Calculated properties

Cu2HgSnTe4 (I-42m), Bi substituting for Sn, 1 in 4; GAM; substitution energy: 0.60 eV
molybdenum phosphide (MoP) (P3m1, #156), Y$_\text{Mo}$, 1 out of 18; PET-MAD-S 1.6 (machine-learned potential); substitution energy: 0.03 eV
Cu$_{2}$GeTe$_{4}$Zn (I-4, #82), Cd$_\text{Zn}$, 1 out of 4; N12 (remark: doubtful: it includes the strain energy of another functional's geometry); substitution energy: 0.20 eV
JBW-type silica, N$_\text{O}$ (site 2 of 4), 1 out of 24; SevenNet-l3i5 (machine-learned potential); substitution energy: 5.21 eV
Al$_{3}$As$_{3}$Ga$_{5}$P$_{5}$ (P1, #1), Zn$_\text{Al}$ (next to 1 As, 1 Ga and 2 P), 1 out of 6; PBEsol+D3(BJ) (remark: doubtful: it includes the strain energy of another functional's geometry); substitution energy: 0.77 eV
NbPtSi (Pnma), Ag substituting for Pt, 1 in 8; DFT-r2SCAN; substitution energy: 2.25 eV
In3GaAl2Sb6 (P2), Hg substituting for In (site 1 of 2), 1 in 6; MS-PBEl (remark: doubtful: it includes the strain energy of another functional's geometry); substitution energy: 0.59 eV
BiRbSn (P6$_{3}$mc, #186), Al$_\text{Sn}$, 1 out of 8; SevenNet-l3i5+D3(BJ) (machine-learned potential); substitution energy: 0.63 eV
SrRh6Ge3Si (P-6m2), Sb substituting for Si, 1 in 6; MS1 (remark: doubtful: it includes the strain energy of another functional's geometry); substitution energy: 1.38 eV
Ag$_{5}$Al$_{4}$Cu (Pm, #6), Zn$_\text{Ag}$ (site 4 of 5), 1 out of 20; PET-OMat-S (machine-learned potential); substitution energy: 0.16 eV
AgHg$_{2}$InTe$_{4}$ (I-42m, #121), Sb$_\text{Te}$, 1 out of 16; DFT-HSE06; substitution energy: 1.34 eV
Rb2LiCdF6 (Fm-3m), K substituting for Li, 1 in 4; DFT-HSE06; substitution energy: 0.99 eV
LaYBiTe (R3m), Br substituting for Te, 1 in 7; DFT-HSE06; substitution energy: 0.99 eV
CdHg$_{3}$Se$_{3}$Te (R3m, #160), Zn$_\text{Hg}$, 1 out of 12; optB88-vdW (remark: doubtful: it includes the strain energy of another functional's geometry); substitution energy: -0.99 eV
GeMg$_{2}$PtSr (I4mm, #107), In$_\text{Mg}$, 1 out of 10; DFT-PBEsol; substitution energy: -0.26 eV
Zr5Sn3Si (P63/mcm), Sb substituting for Sn, 1 in 12; r2SCAN+SOC (remark: doubtful: it includes the strain energy of another functional's geometry); substitution energy: -0.54 eV
S$_{4}$V$_{5}$ (I4/m, #87), Ni$_\text{V}$ (7-fold site), 1 out of 15; BLYP (remark: doubtful: it includes the strain energy of another functional's geometry); substitution energy: 1.01 eV
CeMn₄Cu₃O₁₂ (Im3̄), lithium substituting for copper, 1 in every 6 substituted; DFT-PBEsol; substitution energy: -2.77 eV
V3AsN (Cmcm), P substituting for N, 1 in 6; DFT-PBEsol; substitution energy: 2.90 eV
AlGa$_{2}$N$_{4}$Sc (Pm, #6), Pb$_\text{Sc}$, 1 out of 4; PET-OMat-S+D3(BJ) (machine-learned potential); substitution energy: 5.68 eV
Ba3SiO5 (I4/mcm), Cs substituting for Ba (8-fold site), 1 in 12; PBEsol+D3(BJ) (remark: doubtful: it includes the strain energy of another functional's geometry); substitution energy: 3.98 eV
Al$_{3}$IrNiRh (P3m1, #156), Hg$_\text{Al}$ (next to 3 Ir, 2 Ni and 3 Rh), 1 out of 18; mBEEF (remark: doubtful: it includes the strain energy of another functional's geometry); substitution energy: 3.54 eV
Al$_{6}$Ga$_{2}$Sr (P4/mmm, #123), Ni$_\text{Al}$ (site 2 of 3), 1 out of 24; r2SCAN+rVV10 (remark: doubtful); substitution energy: -0.59 eV
CuPt$_{7}$ (Fm-3m, #225), Au$_\text{Pt}$ (next to 12 Pt), 1 out of 28; DFT-r2SCAN; substitution energy: 0.54 eV